{"formula": "NiCu2Zn", "sg": "#123", "case": "pair: Cu Ni", "xc": "a learned potential, in random cells that it relaxed and DFT didn't", "energy of atomic ordering from a machine-learning force field (MLFF) [meV/atom]": 14}
{"formula": "TaNb4Te4", "sg": "#87", "case": "pair: Nb Ta", "xc": "a learned potential, in random cells that it relaxed and DFT didn't", "energy of atomic ordering from a machine-learning force field (MLFF) [meV/atom]": 26}